First-principles data

1. C on O's site with added H near the interface of amorphous Al2O3 on β-Ga2O3(-201), 3.4 Å into the β-Ga2O3 from interface 1: TASK (remark: one site in one model; includes a wider rearrangement of the stack; the same calculation in HSE06 missed its lab check) (+3/+1) charge transition level above the VBM of β-Ga₂O₃ 1.63 eV